B4P2AsSb [#38], pressurized to 7.5 GPa by DFT-r2SCAN -> maximum distance from As to its first-shell neighbors 2.076 Å, ΔV/V_0 -4.701 %
In3AlAs2Sb2 [#35], -0.5% [010] uniaxial strain by DFT-HSE06 -> maximum distance from As to its first-shell neighbors 2.683 Å, average Poisson strain 0.131 %